r²SCAN predicts that Sc2Ni2Cd3 intermetallic in Cmmm, no. 65 has a density ρ of 7.07 g cm⁻³, an energy relative to competing phases of 9 meV per atom, an atomization energy per atom of 3.28 eV/atom and a DOS at the Fermi level of 0.44 per eV per atom.

r²SCAN gives Heusler ScPd2In in Fm-3m, no. 225 a density ρ of 8.88 g cm⁻³, an energy relative to competing phases of -49 meV per atom, an atomization energy per atom of 4.54 eV/atom and a DOS at the Fermi level of 0.48 per eV per atom.

r²SCAN predicts that Fe5Ni intermetallic in Cmmm, no. 65 has a density ρ of 8.07 g cm⁻³, an energy relative to competing phases of 8 meV per atom, an atomization energy per atom of 4.70 eV/atom and a DOS at the Fermi level of 0.53 per eV per atom.

r²SCAN gives the potassium magnesium phosphide KMgP in P4/nmm, no. 129 a density ρ of 2.09 g cm⁻³, an energy relative to competing phases of -167 meV per atom and an atomization energy per atom of 2.79 eV/atom.

r²SCAN+rVV10 predicts that hexagonal yttrium disilicide has a density ρ of 4.24 g cm⁻³, an energy relative to competing phases of 94 meV per atom, an atomization energy per atom of 5.24 eV/atom and a DOS at the Fermi level of 0.61 per eV per atom. In experiments on YSi2 (P6/mmm), the density is 4.265 g/cm³ (hexagonal, X-ray).

r²SCAN gives CaFe2O4-type BaHo2O4 a density ρ of 8.23 g cm⁻³ and an energy relative to competing phases of -3 meV per atom.

r²SCAN gives base-centered orthorhombic (BCO) titanium nickelide a density ρ of 6.55 g cm⁻³, an energy relative to competing phases of -33 meV per atom, an atomization energy per atom of 5.05 eV/atom and a DOS at the Fermi level of 0.38 per eV per atom. In experiments on TiNi (phase not stated), the density is 6.5 g/cm³ (shape-memory alloy).

r²SCAN predicts that lanthanum diphosphide in Cc, no. 9 has a density ρ of 4.78 g cm⁻³, an energy relative to competing phases of -17 meV per atom and an atomization energy per atom of 4.84 eV/atom. Experiment gives it a density of 4.86 g/cm³ (high-temperature LaAs2 type, single crystal).